Computed values

Calculations on an O-vacancy defect close to the Al$_{2}$O$_{3}$ (amorphous)/ZnO(11$\bar{2}$0) heterointerface (layer: amorphous Al$_{2}$O$_{3}$, distance from interface 2: 5.3 Å, bonded atoms: 3 Al) with HSE06 (remark: one site in one model; a metastable level; this method missed its lab check) yield a transition level above valence band of ZnO (+1/0) of 2.50 eV, a transition level below conduction band of ZnO (+1/0) of 0.03 eV, a transition level above valence band of amorphous Al2O3 (+1/0) of 2.75 eV and a transition level below conduction band of amorphous Al2O3 (+1/0) of 2.68 eV.
Calculations on vacancy-mediated migration of nickel in RuSi (ruthenium monosilicide) (space group Pm$\bar{3}$m) (substituting for Si, as a complex with a vacant Si site) with optB86b-vdW on r²SCAN geometries (remark: the same calculation in r2SCAN missed its lab check; may not be converged with the cell's size) yield an activation energy of diffusion at a fixed vacancy concentration of 2.81 eV.
Calculations on interstitial O near the interface of SiO2 on Si(111) (0.6 Å into the Si from interface 1, bonded to 2 Si at charge 0, bonded to 2 Si at charge -2) with HSE06 (remark: one site in one model; one charge is only metastable; its rebonding leaves an atom further out short of a bond; this method missed its lab check) yield a transition level above valence band of Si (0/-1) of 3.62 eV, a transition level below conduction band of Si (0/-1) of -2.49 eV, a transition level above valence band of amorphous SiO2 (0/-1) of 7.12 eV and a transition level below conduction band of amorphous SiO2 (0/-1) of 0.36 eV.
Calculations on Be on Ga's site next to Mg on Ga's site in wurtzite GaN (space group P63mc) (net spin 1 μB at charge -1 and 0 μB at charge -2) with DD-r²SCAN (remark: the pair isn't bound at some charges) yield a transition level above valence band (-1/-2) of 1.20 eV and a transition level below conduction band (-1/-2) of 2.49 eV.
With HSE06, we obtain for a Si dangling bond (backed by one Ge, one O and one Si) with Sb in place of the Si near the interface of HfO2/SiO2 on Si0.5Ge0.5(001) strained to Si (0.6 Å into Si$_{0.5}$Ge$_{0.5}$ from interface 1 (top (001) face of Si$_{0.5}$Ge$_{0.5}$, in contact with SiO$_{2}$)) (remark: one site in one model; one charge is only metastable; this method missed its lab check) a transition level above valence band of Si0.5Ge0.5 (0/-1) of 1.08 eV, a transition level above valence band of Si0.5Ge0.5 (0/-2) of 1.01 eV and a transition level above valence band of Si0.5Ge0.5 (-1/-2) of 0.93 eV.
Calculations on an O atom (bonded to 1 In, 2 Ga and 1 Zn; 3.40 Å from the defect) at an O vacancy holding one H (charge -1; as H on metal; the missing O was bonded to 1 In and 2 Zn; nearest metals Zn at 1.7 Å, Zn at 1.9 Å, In at 2.3 Å, Ga at 3.3 Å and Ga at 3.7 Å) in a-In–Ga–Zn–O with cation ratio In:Ga:Zn = 1:2:1 with r²SCAN (remark: not checked against measurements; a learned potential made the glass; metals trap two of the electrons, and in HSE06 such forms are almost never as stable as charge +1; without the cell's charged background, about 0.2 eV higher per unit of positive charge; with the core hole its sign may differ) yield an initial-state O 1s binding-energy shift (relative to its element's mean in the defect-free film) of 0.30 eV and an initial-state O 1s binding-energy shift (relative to the same atom without the defect) of 0.09 eV.
Calculations on missing O atom with 2 H atoms added, near the boundary of amorphous Al$_{2}$O$_{3}$ on amorphous SiO$_{2}$ (in the amorphous Al$_{2}$O$_{3}$, 5.2 Å away from interface 1) with HSE06 (remark: one site in one model; the passivant doesn't stay bonded at the defect; this method missed its lab check) yield an isotropic Al-27 hyperfine coupling of the atom with the most spin (charge state +3) of 499.8 MHz.
Calculations on an O atom (bonded to 1 In and 3 Zn; 3.44 Å from the defect) at an O vacancy (charge 0; the missing O was bonded to 1 In and 3 Zn; nearest metals Zn at 1.8 Å, Zn at 1.9 Å, In at 2.2 Å, Zn at 2.8 Å and Zn at 3.4 Å) in amorphous In-Zn oxide (In:Zn = 1:3) with r²SCAN (remark: not checked against measurements; a learned potential made the glass; with the core hole its sign may differ) yield an initial-state O 1s binding-energy shift (relative to its element's mean in the defect-free film) of -0.07 eV and an initial-state O 1s binding-energy shift (relative to the same atom without the defect) of -0.08 eV.
With r²SCAN, we obtain for a Ga atom (bonded to 4 O; 3.07 Å from the defect) (the lower in shift of 2 such) at an O vacancy (charge +2; the missing O was bonded to 1 Ga and 2 Zn; nearest metals Zn at 2.3 Å, Zn at 2.4 Å, Zn at 2.9 Å, Ga at 3.0 Å and Ga at 3.1 Å) in a-In–Ga–Zn–O with cation ratio In:Ga:Zn = 1:3:6 (remark: not checked against measurements; a learned potential made the glass; includes a lasting rearrangement of the glass; without the cell's charged background, about 0.2 eV higher per unit of positive charge; with the core hole its sign may differ) an initial-state Ga 1s binding-energy shift (relative to its element's mean in the defect-free film) of -0.43 eV and an initial-state Ga 1s binding-energy shift (relative to the same atom without the defect) of -0.01 eV.
Calculations on an In atom (bonded to 5 O; 3.51 Å from the defect) at an O vacancy holding one H (charge +1; as H on metal; the missing O was bonded to 3 Ga; nearest metals Ga at 1.7 Å, Ga at 2.0 Å, Ga at 2.3 Å, Ga at 3.3 Å and In at 3.5 Å) in amorphous indium gallium oxide with an atomic In:Ga ratio of 1:1 with r²SCAN (remark: not checked against measurements; a learned potential made the glass; without the cell's charged background, about 0.2 eV higher per unit of positive charge; with the core hole its sign may differ) yield an initial-state In 1s binding-energy shift (relative to its element's mean in the defect-free film) of 0.19 eV and an initial-state In 1s binding-energy shift (relative to the same atom without the defect) of 0.03 eV.
With HSE06, we obtain for V_O near the interface of orthorhombic HfO$_{2}$ with its (100) face on amorphous Al$_{2}$O$_{3}$ (4.6 Å from interface 2 on the orthorhombic HfO$_{2}$ side, site coordinated by 3 Hf) (remark: one site in one model) a net spin moment (charge state +2) of 0.00 μB and a shortest distance across the vacancy, Hf-Hf (charge state +2) of 3.82 Å.
With r²SCAN+rVV10, we obtain for a surface O atom (bonded to 2 Ta, and to Hf of the adsorbate; 1.9 Å below the adsorbate-free surface's top heavy atom) beside the adsorbed product of the step O-H* + O-Hf(NEtMe)3* → (O)2Hf(NEtMe)2* + HNEtMe (earlier: Hf(NEtMe)4 binds at O-H and loses NEtMe as HNEtMe) on am-Ta$_{2}$O$_{5}$ with a surface OH concentration of 4.7 per nm² (θ = 0.79 nm⁻²) (remark: one small patch, and a learned potential made the glass; the surface is metastable, as it has a lower form; the product may have lower forms) a shortest bond length O-Ta of 1.97 Å, a longest bond length O-Ta of 2.08 Å and a bond length O-Hf (to the adsorbate) of 2.13 Å.
Calculations on interstitially incorporated O close to where the SiO$_{2}$ film meets the 4H-SiC(11$\bar{2}$0) substrate (1.4 Å into the 4H-SiC from interface 1, bonded to 2 Si at charge +2, bonded to 3 Si at charge -2) with HISS (remark: one site in one model; includes a wider rearrangement of the stack; its rebonding leaves an atom further out short of a bond; the defect moves or rebonds away from this site; the same calculation in HSE06 missed its lab check) yield an effective correlation energy U (charge +1) of 1.24 eV and an effective correlation energy U (charge 0) of 2.82 eV.
Calculations on a regular Ge-Ge bond near the interface of GeO2 on Ge(001) (model 2) (0.0 Å into the Ge from interface 1) with HSE06 (remark: one site in one model; shallow levels aren't counted) yield a stable charge across the gap of Ge of 0.00 e.
Calculations on nitrogen substituting for oxygen in amorphous indium gallium oxide with In:Ga = 1:5 (at an O site with original Ga–O bond lengths of 1.84, 1.91 and 1.95 Å) with r²SCAN (remark: a learned potential made the glass; not checked against measurements, and a related check on crystals missed; a single hole may be bound too weakly; one site in one model) yield a transition level below conduction band (+1/0) of 1.36 eV, a transition level below conduction band (0/-1) of 1.01 eV, a transition level above valence band (+1/0) of 0.59 eV and a transition level above valence band (0/-1) of 0.94 eV.
Calculations on a lead substitutional on molybdenum ($\mathrm{Pb_{Mo}}$) in 2H-molybdenum ditelluride with HSE06 (remark: spin-orbit coupling matters here, and is left out) yield a transition level above valence band (+1/0) of 0.19 eV, a transition level below conduction band (+1/0) of 1.02 eV, a transition level above valence band (0/-1) of 0.63 eV and a transition level below conduction band (0/-1) of 0.58 eV.
With GGA-PBEsol, we obtain for Ti migration along the N-terminated Rh(111)/TiN(111) coincidence interface (16:13 heterointerface supercell, azimuthal angle 13.9°, misfit strain of -0.4% and -0.4% accommodated in TiN) (remark: the same calculation in r2SCAN missed its lab check; an idealized interface) a migration barrier of the pair of substitutional Ti and a vacancy on Rh sites (along [-101]) of 2.29 eV and a migration barrier of the pair of substitutional Ti and a vacancy on Rh sites (along [1-21]) of 2.29 eV.
With HSE06 on r²SCAN geometries, we obtain for an O atom (bonded to 1 In and 2 Zn; 3.46 Å from the defect) at interstitial H (charge -1; as a hydroxyl; nearest metals Zn at 2.6 Å, Zn at 2.7 Å, Ga at 2.7 Å, In at 2.8 Å and Ga at 2.9 Å) in a-In–Ga–Zn–O with cation ratio In:Ga:Zn = 1:3:2 (remark: such values missed their lab check; a learned potential made the glass; metals trap two of the electrons, and in HSE06 such forms are almost never as stable as charge +1) a quadrupole coupling C_Q of ¹⁷O of 5.20 MHz.
Calculations on an In atom (with a share of the trapped electrons; neighbours O at 2.20, 2.22, 2.26, 2.30 and 2.43 Å; nearest metal Ga at 2.76 Å; 2.92 Å from the defect) at interstitial H (charge -1; as a hydroxyl; nearest metals Ga at 2.4 Å, Zn at 2.4 Å, Ga at 2.5 Å, Ga at 2.5 Å and In at 2.8 Å) in a-In–Ga–Zn–O with cation ratio In:Ga:Zn = 1:4:1 with HSE06 ΔSCF on r²SCAN geometries (remark: not checked against measurements; a learned potential made the glass; metals trap two of the electrons, and in HSE06 such forms are almost never as stable as charge +1; without the cell's charged background, about 0.2 eV higher per unit of positive charge) yield a core-level In 3d binding-energy shift (relative to its element's mean in the defect-free film) of -0.40 eV.
Calculations on a nickel substitutional on lanthanum ($\mathrm{Ni_{La}}$) in A-lanthanum oxide (charge -1, spin 1, about C3v symmetry, nucleus: O with 5 La at 2.41 to 2.81 Å, 3.56 Å from the atom with the most spin, mean of 3 alike) with HSE06 yield a principal ¹⁷O hyperfine value (smallest in size) of -0.01 MHz, a principal ¹⁷O hyperfine value (middle in size) of 0.02 MHz, a principal ¹⁷O hyperfine value (largest in size) of -1.33 MHz and a core-polarization part of the isotropic ¹⁷O hyperfine coupling of 0.21 MHz.
Calculations on Ni$_{3}$Sn$_{4}$ (space group C2/m) (Ni$_{3}$Sn$_{4}$-type, b < c < a setting, monoclinic angle β = 105°, [001] uniaxial tension under relaxed lateral and shear stresses) with r²SCAN yield a strain energy (at 1% tensile strain) of 0.8 meV/atom, a strain energy (at 2.5% tensile strain) of 4.6 meV/atom, a strain energy (at 5% tensile strain) of 16.4 meV/atom, a strain energy (at 7.5% tensile strain) of 33.1 meV/atom, a strain energy (at 8.8% tensile strain) of 42.5 meV/atom and a strain energy (at 10% tensile strain) of 52.3 meV/atom.
Calculations on Ge on Si's site next to Ti on Si's site in β-Si3N4 (space group P63/m) (charge 0, atom: N with 1 Si at 1.71 Å, 1 Ge at 1.82 Å and 1 Ti at 1.87 Å, 1.8 Å from the defect) with r²SCAN yield a Bader charge of N (ground state) of -1.83 e and a change in the Bader charge of N (from the perfect crystal) of 0.50 e.
Calculations on a Zn atom (neighbours O at 1.87, 1.98, 2.08 and 2.11 Å; nearest metal Zn at 2.71 Å) in amorphous indium zinc oxide with an atomic In:Zn ratio of 2:1 (no defects, quench #6) with LAK ΔSCF on r²SCAN geometries (remark: not checked against measurements; a learned potential made the glass) yield a core-level Zn 2p binding-energy shift (relative to its element's mean in the defect-free film) of 0.25 eV.
With DD-PBE0, we obtain for an O vacancy holding one H in amorphous In-W oxide (In:W = 14:1) (averaged across sites) (remark: a learned potential made the glass; not checked against measurements; only 6 of 12 sites gave a value; in r2SCAN it would probably ionise first at most sites) a lowest single-hop barrier (charge +1, from H on metal to a hydroxyl) of 1.37 eV.